Sc3C (space group R-3c) / AM05 / DOS within ~0.2 eV of EF: 1.420 states/eV per atom
Fe₂Co (space group I4/mmm), at 12 gigapascals / PBEsol+SOC / DOS within ~0.2 eV of EF: 0.570 states/eV per atom / largest atomic spin magnetic moment: 2.562 μ_B / largest absolute orbital contribution to an atom's magnetic moment: 0.064 μ_B
MgRh2Ga (space group Fm-3m), on the lattice of MgRh2Si / LDA / DOS within ~0.2 eV of EF: 0.268 states/eV per atom / avg. Fermi velocity vF: 8.238 10⁵ m/s
GeV2C2Sn (space group P3m1) / GGA-PBEsol (remark: doubtful: the cells may be in different spin or electronic states, so their differences needn't come from the stated change) / DOS within ~0.2 eV of EF: 0.790 states/eV per atom / spin polarisation in the vicinity of the Fermi level: -8.32 % / largest atomic spin magnetic moment: 0.987 μ_B
GdIr₂Ga₂ (space group I4/mmm), uniaxially strained by +1% along [001] / GGA-PBEsol / DOS within ~0.2 eV of EF: 0.548 states/eV per atom / spin polarisation in the vicinity of the Fermi level: -11.52 % / largest atomic spin magnetic moment: 7.021 μ_B / strain energy: 0.825 meV per atom / uniaxial stress σ (positive in tension): 1.312 GPa
Cu₂HgSiSe₂Te₂ (space group Fmm2) / LDA / DOS within ~0.2 eV of EF: 0.045 states/eV per atom
LuCuSi (space group P6₃mc), (0001) in-plane biaxial strain of +1% / LDA / DOS within ~0.2 eV of EF: 0.167 states/eV per atom / strain energy: 2.242 meV per atom / avg. in-plane stress (+ = tension): 2.397 GPa
AuGa₇ (space group Fm3̄m) / LDA / DOS within ~0.2 eV of EF: 0.324 states/eV per atom
Y3PdHg2 (space group P-3m1) / HSE12s / DOS within ~0.2 eV of EF: 0.442 states/eV per atom
alpha-Bi, uniaxially strained by +3% along [11̄00] / r2SCAN+rVV10 / DOS within ~0.2 eV of EF: 0.066 states/eV per atom / strain energy: 4.063 meV per atom / uniaxial stress σ (positive in tension): 0.622 GPa
Ti₅Cu (space group Cmmm) / HSE06 / DOS within ~0.2 eV of EF: 1.001 states/eV per atom
BaVNiP₂ (space group I4̄m2), (110) in-plane biaxial strain of +0.8% / mTASK / DOS within ~0.2 eV of EF: 0.314 states/eV per atom / spin polarisation in the vicinity of the Fermi level: 11.42 % / largest atomic spin magnetic moment: 1.773 μ_B
RuPd₂NiGe₂ (space group P4̄m2), uniaxially strained by +0.5% along [001] / r2SCAN+rVV10 / DOS within ~0.2 eV of EF: 0.734 states/eV per atom / strain energy: 0.201 meV per atom / uniaxial stress σ (positive in tension): 0.760 GPa
NbCo₃Al₂ (space group P4/mmm) / r²SCAN / DOS within ~0.2 eV of EF: 0.455 states/eV per atom
Cu₂Co₂PtNi (space group P4/mmm), (001) in-plane biaxial strain of +1% / AM05 / DOS within ~0.2 eV of EF: 1.188 states/eV per atom / spin polarisation in the vicinity of the Fermi level: -69.81 % / largest atomic spin magnetic moment: 1.661 μ_B / strain energy: 1.587 meV per atom / avg. in-plane stress (+ = tension): 1.921 GPa
ScPdAg (space group Cmcm), lattice fixed to that of ScPdZn / r²SCAN / DOS within ~0.2 eV of EF: 0.545 states/eV per atom / unscreened plasma energy averaged over polarisation directions: 4.834 eV / orientation-averaged ρλ product: 12.18 10⁻¹⁶ Ω m²
TaZr₃C₂N₂ (space group P6̄m2), lattice fixed to that of TaNb₃C₂N₂ / HSE06 / DOS within ~0.2 eV of EF: 0.304 states/eV per atom
Y₃O (space group R3̄c) / r²SCAN / DOS within ~0.2 eV of EF: 0.974 states/eV per atom
TaPt₂ (space group Immm), at 12 gigapascals / r2SCAN+SOC / DOS within ~0.2 eV of EF: 0.477 states/eV per atom / avg. Fermi velocity vF: 6.373 10⁵ m/s
PtNi3 (space group R-3m) / GGA-PBEsol / DOS within ~0.2 eV of EF: 1.586 states/eV per atom / avg. Fermi velocity vF: 2.696 10⁵ m/s / spin polarisation in the vicinity of the Fermi level: -76.73 % / largest atomic spin magnetic moment: 0.737 μ_B
Zr₃Cd₃Cu₂ (space group P6̄2m) / HSE06 / DOS within ~0.2 eV of EF: 0.744 states/eV per atom
AgCu₂I₄ (space group I4̄) / OFR2 / DOS within ~0.2 eV of EF: 0.762 states/eV per atom
Cu₅In (space group C2/m), (001) in-plane biaxial strain of +3% / r2SCAN+SOC / DOS within ~0.2 eV of EF: 0.307 states/eV per atom
Ti3Cu4Ge2 (space group P-62m) / GGA-PBEsol / DOS within ~0.2 eV of EF: 0.480 states/eV per atom / Voigt–Reuss–Hill shear modulus: 79.62 GPa / modulus of elasticity (Hill average): 204.1 GPa / single-crystal elastic constant C11: 251.8 GPa / single-crystal elastic constant C12: 95.01 GPa / single-crystal elastic constant C13: 121.5 GPa
CrRu₅ (space group Cmmm) / AM05 / DOS within ~0.2 eV of EF: 1.201 states/eV per atom
WC (space group Cmcm), lattice fixed to that of WB / mBEEF / DOS within ~0.2 eV of EF: 0.413 states/eV per atom / avg. Fermi velocity vF: 6.486 10⁵ m/s
VNb (space group Fd3̄m), lattice fixed to that of TaNb / BEEF-vdW / DOS within ~0.2 eV of EF: 1.941 states/eV per atom / avg. Fermi velocity vF: 3.202 10⁵ m/s / spin polarisation in the vicinity of the Fermi level: -20.94 %
ordered HgSn₀.₅Si₀.₅Bi₂ (space group I4̄) / HSE06 / DOS within ~0.2 eV of EF: 0.072 states/eV per atom
PtIn₄ (space group Pm3̄m), lattice fixed to that of CoIn₄ / r²SCAN / DOS within ~0.2 eV of EF: 0.425 states/eV per atom
HfTiNb8 (space group Cmmm) / HSE03 / DOS within ~0.2 eV of EF: 1.281 states/eV per atom
TiCuAu (space group I4mm) / LDA / DOS within ~0.2 eV of EF: 0.731 states/eV per atom / avg. Fermi velocity vF: 1.428 10⁵ m/s / largest atomic spin magnetic moment: 0.000 μ_B
Al₃Si (space group Pm3̄m) / GGA-PBEsol (remark: doubtful) / DOS within ~0.2 eV of EF: 0.438 states/eV per atom / avg. Fermi velocity vF: 9.994 10⁵ m/s